zinc blende GaN, at 10 GPa by PBE (remark: doubtful: it includes the strain energy of another functional's geometry) => enthalpy difference with respect to the P63/mmc structure -218.3 meV per atom